Computed values

| formula | symmetry | system | functional | result |
|---|---|---|---|---|
| ScLiCs2Cl6 | Fm-3m, No. 225 | - | DFT-PBEsol | E_form -2.13 eV atom⁻¹ |
| MnPt6In | P4/mmm | +5.4% shear strain between [110] and [001] | r2SCAN+SOC | total magnetic moment per atom 0.55 Bohr magnetons per atom |